Q: What does r²SCAN+U shifted to the HSE06 gap give for Zn$_2$VO$_4$ (space group #74)?
A: The direct absorption edge (α = 1 μm⁻¹) is 3.07 eV, the calculated absorption threshold measured from the band-gap energy is 0.14 eV, the direct absorption edge (α = 10 μm⁻¹) is 3.83 eV, the direct contribution to the absorption coefficient at 589 nm is 0.00 per μm and the limiting efficiency of a 0.5-micrometre-thick solar cell based on the direct absorption spectrum is 3.6 %.